First-principles data

hybrid DFT (HSE06) run on B3 aluminium phosphide, Co_Al, q = -1, 3 unpaired spins finished: distance from Co to P (the 4 nearest P) = 2.35 Å, stretching force constant between Co and P (the 4 nearest P) = 5.3 eV/Å²